Computed values

At the r²SCAN+rVV10//rev-vdW-DF2 level, the reaction Mo(C2H5)F2* → MoF2* + C2H5* on Mo(110) (remark: the same calculation in rev-vdW-DF2 missed its lab check) shows an activation barrier from the adsorbed reactant of 0.35 eV.

At the HSE06 (relaxed in HSE06) level, interstitial O in amorphous In-Ga-Zn oxide (In:Ga:Zn = 4:2:3) (at a site where it rests at charge 0 as a peroxide ion, with O bonded to Ga at 1.96 Å, In at 2.19 Å, and O bonded to In at 2.09 Å, Zn at 2.19 Å, In at 2.64 Å) (remark: a learned potential made the glass; not checked against measurements, and a related check on crystals missed; one site in one model; includes a lasting rearrangement of the glass) shows an effective correlation energy U of 0.09 eV.